Calculated properties

compound  symmetry  theory  volume [Å³/atom]
CaPbTi2O6  Amm2  DFT (r2SCAN)  12.7